First-principles data

Al3BN2P2 [P-4m2], +2.4% [001] uniaxial strain by MACE-MPA-0+D3(BJ) (machine-learned potential) → energy relative to the unstrained cell 2.919 meV/atom, uniaxial stress, positive in tension 3.201 GPa
antifluorite disodium telluride, -3% [001] uniaxial strain by DFT (r2SCAN) → energy relative to the unstrained cell 2.781 meV/atom, uniaxial stress, positive in tension -0.715 GPa